{"formula": "MgZn4O5", "sg": "C2/m", "case": "(100) surface, 13.0 Å film", "xc": "SevenNet-0 (machine-learned potential)", "surface energy [J/m²]": 1.61}
{"formula": "(11-20) rhombohedral ZnSnAsSb surface", "sg": "R3m", "case": "4.3 Å thin film", "xc": "PBEsol", "surface energy [J/m²]": 0.46}
{"formula": "(110) cubic K3Sb surface", "case": "17.4 Å thin film", "xc": "LAK", "remark": "doubtful: it includes the strain energy of another functional's geometry", "surface energy [J/m²]": 0.27}
{"formula": "Ni2GeSi", "sg": "P21", "case": "(100) surface, 13.6 Å film", "xc": "PBE", "remark": "doubtful: it includes the strain energy of another functional's geometry", "surface energy [J/m²]": 0.33}